Task: estimate the r2SCAN+rVV10 result for Rb3LaY2S6 in C2/m.
Answer: average Bader volume per Rb atom 27.6 Å3, average Bader volume per La atom 21.2 Å3, average Bader volume per Y atom 14.8 Å3 and average Bader volume per S atom 33.9 Å3